DFT results

At the r2SCANh level, KCdAs in P4/nmm shows a calculated minimum direct band gap of 1.088 eV.